compound & space group & case & functional & remark & result \\
\hline
reaction CH3OH* → CH3* + OH* on Ru(10-15) precovered with 1.2 dmbd per nm² & - & 1.69 nm² cell, dmbd: 2,3-dimethylbutadiene & RPBE//rev-vdW-DF2 & - & reaction barrier measured from the adsorbed reactant 1.46 eV; reverse Ea relative to isolated adsorbed products 2.85 eV; ETS relative to the gas-phase reactant 1.16 eV \\
ScAl & #221 & Re diffusion by exchange with a vacancy, starting from Re_Sc + V_Sc, lowest-energy pair with Re moved to the Al site & r2SCAN & not checked against measurements; activation energies built on it missed their lab check & 3D migration barrier 2.21 eV; highest saddle-point energy for solute jumps, relative to the most stable solute–vacancy pair 2.21 eV \\
amorphous multicomponent oxide with In, Ga and Zn cations in a mole ratio of 1:2:1 & - & O atom (bonded to 1 In and 2 Ga; 3.16 Å from the defect) at interstitial H (charge -1; as a hydroxyl; nearest metals Zn at 2.5 Å, Zn at 2.5 Å, Ga at 2.6 Å, Ga at 2.6 Å and Ga at 2.9 Å) & HSE06 on r²SCAN geometries & such values missed their lab check; a learned potential made the glass; metals trap two of the electrons, and in HSE06 such forms are almost never as stable as charge +1; includes a lasting rearrangement of the glass & ¹⁷O QCC (C_Q) 6.60 MHz \\
AlSb & F-43m & Ge on Al's site, charge -1, Ge relaxed off the site, like an interstitial beside a vacancy, no free-carrier scattering, 1e20 defects/cm³ & r²SCAN + T-matrix and Boltzmann transport & this method missed its lab check on dopants that give free carriers; the defect's scattering is probably a little low & κL at 200 K 24.1 W/(m·K); κL at 400 K 15.0 W/(m·K); κL at 600 K 11.2 W/(m·K) \\